| formula | space group | system | theory | remark | conduction-band effective mass [m_e] |
|---|---|---|---|---|---|
| MgHg2Pb2Te5 | Imm2 | - | AM05 | doubtful | 0.39 |
| Ba2CdSe2F2 | P-4m2 | - | mBJ | - | 0.43 |
| CsPCl6 | F-43m | - | DFT-PBEsol | - | 0.83 |
| C6H14F2N2O10Sn2 | P-1 | at 3 GPa | DFT-HSE06 | doubtful | 1.68 |